Simulation summary

compound, symmetry, method, polycrystalline transverse sound velocity [km s⁻¹], Debye temperature derived from elastic moduli [K]
Ag4Mg2Si2SeS7, Pm, DFT-PBEsol, 2.034, 246.1